First-principles data

- F on O's site in amorphous In-Ga-Zn oxide (In:Ga:Zn = 3:2:1), at an O site originally bonded to Zn at 2.01 Å, In at 2.04 Å, In at 2.10 Å: HSE06 hybrid DFT (remark: a learned potential made the glass; not checked against measurements; one site in one model) transition level below conduction band (+1/-1) -0.70 eV
- gaseous WFCl3, name: trichlorofluorotungsten: ωB97M-V//ωB97X-D3(BJ) (remark: not checked against measurements) vertical ionization energy 8.62 eV, adiabatic ionization energy 8.32 eV, vertical electron affinity 1.48 eV, adiabatic electron affinity 2.31 eV, anion vertical detachment energy 3.49 eV
- HOPHO2⁻ formation by electron attachment to gas-phase H3PO3 with loss of a neutral hydrogen atom, parent molecule: phosphonic acid: ωB97M-V//ωB97X-D3(BJ) (remark: not checked against measurements) thermochemical threshold energy at 0 K 0.67 eV
- hydroxyl-terminated α-Al2O3(0001) with 15.3 bridging OH groups per nm², etch step *Al + *OH + HF(g) + NH3(g) → *Al-F + H2O(g) + NH3(g) (HF turning OH into H2O, with NH3 as the proton's relay), A = 1.37 nm² per surface cell: r²SCAN+rVV10 (remark: not checked against measurements; a better way to the gas may need less; a surface atom is also pulled from its site) desorption energy of both gaseous products 1.75 eV
- α-cristobalite SiO2(101) with a single-silanol density of 4.9 nm⁻², band of the Si-O stretch of OH bonded to Si (mixed with the motion of the slab's own bonds; the higher in wavenumber of 2 such; one mode per cell) at the reacting site after the step O-SiH3* + H2O → O-SiH2(OH)* + H2 (earlier: SiH3(NiPr2) binds at O-H and loses NiPr2 as HNiPr2), A_cell = 1.6 nm²: DFT (PBEsol) (remark: not checked against measurements; the product may have lower forms; rough, from few k-points) infrared intensity (per cell, summed over both in-plane directions) 82 km/mol
- NH2/NH-terminated amorphous Si3N4 (4.3 NH2/nm², 4.3 NH/nm²), reaction N-H* + Hf(MeCp)2Me(OMe) → N-Hf(MeCp)2Me* + MeOH (Hf(MeCp)2Me(OMe) = methoxo(methyl)bis(methylcyclopentadienyl)hafnium) at a full inhibitor layer of acetic acid (bound by AcOH + NH2* → C2H3O2* + NH3; 4.3 per nm²), 1.16 nm² supercell, gas pressure 10 Pa: transition-state theory on rev-vdW-DF2//r²SCAN+rVV10 (remark: not checked against measurements; a spectator ligand has slipped on or left its metal; its edge-sharing tetrahedra may be unusually reactive; one patch of a glass that a learned potential made; the slab has a lower form; with estimated vibrations) Arrhenius activation energy of the reaction from the adsorbed state (250 °C) 2.45 eV, log10 of the rate constant of the reaction from the adsorbed state in s⁻¹ (250 °C) -13.7, log10 of the reverse rate constant in s⁻¹ (250 °C) 10.4, log10 of the reaction probability per collision (250 °C) -26.4
- amorphous In2O3, O atom (bonded to 4 In at 2.10 to 2.21 Å), pristine, quenched model 1: r2SCAN meta-GGA (remark: such values missed their lab check; a learned potential made the glass) quadrupole coupling C_Q of ¹⁷O 2.09 MHz, field-gradient asymmetry η 0.43
- Mg in place of one Si atom 1.4 Å below the Si-terminated MnP-type RhSi(011) surface, axes b < a < c: rev-vdW-DF2 (remark: this method missed its lab check on pure metals) substitution energy (Mg taken from solid Mg, Si returned to solid Si) 1.61 eV, segregation energy (from the like site 4.2 Å deep, negative if this site is favored) 0.12 eV
- SiH2(NEt2)2 adsorbed on bare TiN(100), undissociated, 0.56 molecules/nm²: r²SCAN+rVV10 shortest bond from adsorbate N to surface Ti 2.48 Å, shortest bond from adsorbate H to surface Ti 2.00 Å, shortest bond from adsorbate Si to surface N 1.76 Å, largest change in Si-H bond length on adsorption 0.111 Å, largest change in Si-N bond length on adsorption 0.109 Å, largest change in C-N bond length on adsorption 0.029 Å
- rutile stannic oxide in P4_2/mnm, point defect V_Sn, charge -2, spin 1, about Ci symmetry, nucleus: Sn with 6 O at 1.96 to 2.10 Å, 3.83 Å from the atom with the most spin, mean of 2 alike: PBEsol on HSE06 geometries (remark: this charge is never the stable one) net spin on the atom (in its Voronoi cell) -0.001 electrons
- bare Pt(111), reaction MoCl5 → MoCl4* + Cl* at a full inhibitor layer of 3-hexyne (bound by hexyne → C6H9* + ½ H2; 3.0 per nm²), 1.67 nm² cell: r²SCAN+rVV10 (remark: not checked against measurements; a surface atom is drawn up, over an unknown barrier) reaction energy (from the separated reactants to the adsorbed products) 0.39 eV
- gas-phase electron-impact dissociative ionization CuCl(CO) + e⁻ → CO⁺ + CuCl + 2e⁻: PBE0-D3(BJ)//ωB97X-D3(BJ) (remark: not checked against measurements) thermochemical threshold energy at 0 K 15.80 eV
- an extra Zn atom in amorphous Si3N4, charge 0, mean over cells' lowest sites: DD-PBE0 on r²SCAN geometries (remark: not checked against measurements; a learned potential made the glass; the guest binds to a flaw of the glass in some cells) solution energy (against a free Zn atom) -0.45 eV
- isolated neutral Li–Ti atom pair, most stable electronic state found within the spin-unrestricted approach: scalar-relativistic r²SCAN net number of unpaired spins (0.7 Å apart) 1, net number of unpaired spins (0.8 Å apart) 1, net number of unpaired spins (0.9 Å apart) 1, net number of unpaired spins (1 Å apart) 1, net number of unpaired spins (1.1 Å apart) 3, net number of unpaired spins (1.2 Å apart) 3
- HCN* dissociation to CH* and N* on NiSi(010) with mixed Ni/Si termination (indexed with b < a < c): harmonic transition-state theory on rev-vdW-DF2 (remark: this method missed its lab check on barriers) log10 of the forward rate constant in s⁻¹ (200 °C) 1.9, log10 of the forward rate constant in s⁻¹ (300 °C) 3.8, log10 of the forward rate constant in s⁻¹ (400 °C) 5.1, log10 of the backward rate constant in s⁻¹ (300 °C, per site at unit coverages) -3.0, log10 of the reaction probability per collision from the gas (300 °C) 0.0
- sinoite (disilicon dinitride oxide), point defect As_N: r²SCAN with HSE06 band edges zero phonon line (hole capture at charge -2) 5.10 eV, relaxation energy (hole capture at charge -2) 2.20 eV, emission width at 300 K (hole capture at charge -2) 0.85 eV
- clean (-111)-oriented slab of monoclinic HfO2, reaction Hf* + SiCl4(g) → [1 Si in Hf's place]* + HfCl4(g) at a top Hf atom (originally bonded to 6 O), A = 1.31 nm² per surface cell: RPBE//r²SCAN+rVV10 (remark: not checked against measurements) reaction energy of the conversion 0.53 eV
- gas-phase reaction Sn(NH2)2 → Sn(NH2) + NH2: CCSD(T)//PBE0-D3(BJ) (remark: not checked against measurements) bond dissociation enthalpy at 298 K 313.1 kJ/mol
- lone copper adatom at a close-packed step on Cu(100) whose edge has silver in every second site: transition-state theory on PBEsol with r²SCAN+rVV10's prefactor (remark: the same calculation in r2SCAN+rVV10 missed its lab check on barriers; the adatom is metastable, as it's lower once it enters or rearranges the surface; the added element's arrangement is assumed; the prefactor is assumed, and may be tenfold off) rate per path of descending the step by exchange (25 °C) 8.5e+06 s⁻¹, rate per path of descending the step by exchange (100 °C) 1.1e+08 s⁻¹, rate per path of descending the step by exchange (250 °C) 2.3e+09 s⁻¹, rate per path of descending the step by exchange (400 °C) 1.2e+10 s⁻¹
- cubic yttria in Ia-3, (H_i + F_O) complex, most stable geometry for each charge state: r2SCAN meta-GGA (remark: the supercell may bias an open shell's anisotropy; not checked against measurements) slope of the formation energy with tensile biaxial strain in the (001) plane (charge -1, Fermi level at the valence band top, minimum over orientations) -70 meV/%, slope of the formation energy with tensile biaxial strain in the (001) plane (charge -1, Fermi level at the valence band top, maximum over orientations) -43 meV/%, slope of the formation energy with tensile strain under uniaxial stress along [110] (charge -1, Fermi level at the valence band top, minimum over orientations) -39 meV/%, slope of the formation energy with tensile strain under uniaxial stress along [110] (charge -1, Fermi level at the valence band top, maximum over orientations) 5 meV/%
- Ba-substituted Pbca ZrO2 (antipolar orthorhombic), Ba/(all cations) = 3.12%, compensating O vacancy site fraction = 1.56%, epitaxially strained to the (111) plane of the polar phase at +3% biaxial strain, in its own lowest-energy orientation, single Zr31BaO63 SQS: r²SCAN+rVV10 (remark: not checked against measurements) shortest edge of the pseudocubic cell 5.125 Å, middle edge of the pseudocubic cell 5.172 Å, longest edge of the pseudocubic cell 5.349 Å
- Mo(110)-(2×1)-O (θ = 1/2, 3-fold hollow sites), F atom (bonded to H, and to Mo of the surface; donating an H bond to O) of intact adsorbed HF, adsorbed at a surface density of 0.89 × 10¹⁴ per cm²: PBEsol ΔSCF on r²SCAN+rVV10 geometries (remark: not checked against measurements; at best metastable, as a reacted form is lower) core-level F 1s binding-energy shift (relative to F bonded to H in gaseous HF, after adding the adsorbate-free surface's work function) -3.19 eV
- polar orthorhombic (Pca21) Hf0.5Zr0.5O2 with Sc on 6.25% of the cation sites and compensating vacancies on 1.56% of the O sites, clamped to the polar phase's (111) plane at +1% biaxial strain, in its own lowest orientation, one quasi-random Hf15Zr15Sc2O63 cell: HSE06 on r²SCAN+rVV10 geometries (remark: not checked against measurements) highest filled level relative to the polar Pca21 film's (aligned at the anions) 0.00 eV, lowest empty level relative to the polar Pca21 film's (aligned at the anions) 0.00 eV
- clean Si(001) 2×1, reaction P (adatom) + Si (top layer) → P (top layer) + Si (adatom) (an adatom's exchange into the top layer), lateral cell area of 2.36 nm²: rev-vdW-DF2//r²SCAN+rVV10 (remark: not checked against measurements; a bare dimer is flat rather than buckled in some state; the path was followed in a higher electronic state) reaction energy 0.43 eV
- amorphous InGaZnO4 quenched at 3 K/ps, Ga atom (bonded to 4 O; 3.73 Å from the defect) at an O vacancy (charge +2; the missing O was bonded to 1 In, 1 Ga and 2 Zn; nearest metals Zn at 2.1 Å, In at 2.2 Å, Zn at 2.3 Å, Ga at 2.6 Å and Ga at 3.6 Å): r2SCAN meta-GGA (remark: such values missed their lab check; a learned potential made the glass; includes a lasting rearrangement of the glass) quadrupole coupling C_Q of ⁷¹Ga 19.2 MHz, field-gradient asymmetry η 0.83
- H-Si(110) surface with each top Si atom singly terminated, etch step (*Si)(*SiH)2SiH + HBr(g) → (*Si)(*SiH)2SiBr + H2(g) (HBr replacing H), 1.25 nm² slab model: r²SCAN+rVV10 length of the new Si-Br bond in the product 2.26 Å
- amorphous In-Ga-Zn-O (In:Ga:Zn = 3:1:2), In atom (bonded to 7 O; to 6 O without the defect; 2.64 Å from the defect) at interstitial H (charge -1; as a hydroxyl; nearest metals Ga at 2.4 Å, In at 2.6 Å, Zn at 2.7 Å, In at 2.7 Å and In at 2.9 Å): r2SCAN meta-GGA (remark: such values missed their lab check, which had only other elements; a learned potential made the glass; metals trap two of the electrons, and in HSE06 such forms are almost never as stable as charge +1; includes a lasting rearrangement of the glass; the sign means little, as η is near 1) quadrupole coupling C_Q of ¹¹⁵In -267 MHz, field-gradient asymmetry η 0.93
- amorphous In-Zn-O with In:Zn = 1:1, Zn atom (bonded to 4 O at 1.94 to 2.00 Å), pristine, quenched model 2: r²SCAN with semicore states (remark: such values missed their lab check; a learned potential made the glass; the sign means little, as η is near 1) quadrupole coupling C_Q of ⁶⁷Zn -17.6 MHz
- clean (110) facet of W, reaction [C2H5O]* + Mo(NtBu)2(NMe2)2 → NMe2* + [C2H5O]Mo(NtBu)2(NMe2) (Mo(NtBu)2(NMe2)2 = bis(tert-butylimido)bis(dimethylamido)molybdenum) at a full inhibitor layer of ethanol (bound by EtOH → C2H5O* + ½ H2; 6.7 per nm²), less one molecule per cell,, 1.48 nm² supercell, gas pressure 10 Pa: transition-state theory on r²SCAN+rVV10 (remark: not checked against measurements; a higher saddle may lie on the way; an inhibitor lifts off the surface, over an unknown barrier; an unconfirmed saddle; the reference layer relaxed to a lower form; with estimated vibrations) log10 of the prefactor of the reaction from the adsorbed state in s⁻¹ (250 °C) 9.3, log10 of the rate constant of the reaction from the adsorbed state in s⁻¹ (250 °C) -19.9
- COH(a) → CO(a) + H(a) on the Rh(111) facet: rev-vdW-DF2 O-H distance in the transition state (breaking bond) 1.34 Å, magnitude of the transition state's imaginary frequency (rigid slab) 1600 cm-1, net Bader charge on the adsorbate in the transition state -0.21 e, zero-point correction to the forward barrier -0.17 eV
- the gas-phase dissociation SiHFCl → SiFCl + H: PBE0-D3(BJ)//ωB97X-D3(BJ) (remark: not checked against measurements) bond dissociation energy at 0 K 1.95 eV
- lanthanum-doped tetragonal ZrO2 (space group P42/nmc) with La on 12.5% of its cation sites and compensating vacancies on 3.12% of its O sites, epitaxially strained to the (001) plane of the polar phase at 0% biaxial strain, in its own lowest-energy orientation, single Zr28La4O62 SQS: DFT (PBEsol) (remark: the same calculation in r2SCAN+rVV10 missed its lab check; the tetragonal cell is distorted, and is tetragonal only on average; functionals disagree widely) mean static permittivity (at fixed strain) 45.0, static permittivity normal to the film (at fixed strain, with its fourfold axis in the film's plane) 50.0, lowest principal static permittivity (at fixed strain) 26.0, middle principal static permittivity (at fixed strain) 39.9, highest principal static permittivity (at fixed strain) 68.9